Calculated properties

DFT-r2SCAN run on InNTi4 [Cmcm, No. 63] finished: calculated density = 5.81 g/cm3, E_compound − E_competing phases = 66 meV atom⁻¹, cohesive energy = 5.12 eV/atom, DOS at the Fermi level = 0.60 per eV per atom
RPBE run on HfPb3Pd12 [P4/mmm, No. 123], (0 0 1) surface finished: H adsorption energy (RPBE) = -0.27 eV, S adsorption energy (RPBE) = -1.47 eV, DFT-RPBE ΔΔE_ads(H − S) = 1.20 eV
DFT-HSE06 run on CaAl2Se4 [Fddd] finished: cell volume per atom = 25.4 Å^3/atom
DFT-HSE06 run on K3SbTe3 [P213] finished: computed band-gap energy = 2.40 eV
PBE0 run on tetragonal perovskite strontium hafnium oxide finished: Eg^PBE0 = 6.49 eV [expt.: SrHfO3 (cubic perovskite, Pm-3m): band gap 6.1 eV]
DFT-r2SCAN run on alpha2-trititanium aluminide, (0001) surface (remark: on (0001), O next to Ti, H to Al and Ti) finished: dissociative chemisorption energy of H2O with fragments on neighbouring sites at the r²SCAN level = -3.03 eV
r2SCAN+rVV10, without spin-orbit coupling, averaged at 300 K, over all directions run on Aurivillius-phase SrBi2Ta2O9 [Cmc21] finished: direction-averaged hole mass = 3.26 m₀
DFT-HSE06 run on brownmillerite C2A finished: cell volume per atom = 11.3 Å^3/atom
the study of a defect (r2SCAN+rVV10, against HSE06's band edges) run on AsCaLi [Pnma, No. 62], hydrogen interstitial defect finished: defect formation energy at mid-gap under the most favorable growth conditions = 1.11 eV
DFT-r2SCAN run on Mg2B [P-3m1] finished: ΔHf = -0.07 eV/atom
DFT-r2SCAN run on RuN2 [Pnnm], (101) surface (remark: on (101), O next to Ru, H to N) finished: dissociative chemisorption energy of H2O with fragments on neighbouring sites at the r²SCAN level = -0.29 eV
DFT-r2SCAN run on HfO6Y3 [P21/m, No. 11] (remark: with most of the surface rearranged) finished: Wulff shape elongation = 1.21, ECS flatness = 1.168, percentage of total facet area from the dominant form in the equilibrium morphology = 40 %, area-weighted mean surface energy from the Wulff construction = 0.88 J m-2, E_form (5 nm NP) = -3.485 eV/atom, ECS sphericity = 0.88
DFT-r2SCAN run on magnesium metasilicate (MgSiO3) [C2/c, No. 15] finished: shear modulus = 50 GPa, E = 130 GPa [expt.: MgSiO3 (perovskite, Pnma): shear modulus 185 GPa (298 K); MgSiO3 (phase not stated): Young's modulus 90 GPa (ceramic)]
DFT-HSE06 run on wurtzite BeO [P63mc] (remark: or more) finished: min[E_CB2(k) − E_CB1(k)] for k near the CBM (HSE06) = 3 eV
HSE06, as a correction to r2SCAN+rVV10 run on calcia (CaO), (1 0 0) surface, against: CdTe finished: ionisation potential at the HSE06 level = 4.98 eV, electron affinity (EA) from the HSE06 hybrid functional = -0.33 eV [expt.: CaO (Fm-3m): electron affinity 1 eV]
DFT-r2SCAN run on SbSc5Te5 [C2/m, No. 12] finished: ΔHf = -1.36 eV/atom